We ran rev-vdW-DF2 on Co(iPr-amd)2 adsorbed on Co/Si-terminated CoSi(100) precovered with 3.8 I per nm² (1.56 nm² cell, iPr-amd: N,N'-diisopropylacetamidinate) (remark: the search may have missed a lower arrangement of the layer) and found that its d(H_ads–Co_surf), shortest is 1.83 Å, its Co–C bond length in the adsorbate is 2.36 Å, its length of the longest C-C bond within the adsorbed species is 1.54 Å, its Co–N bond length in the adsorbate is 1.90 Å and its longest C-N bond length in the adsorbate is 1.46 Å.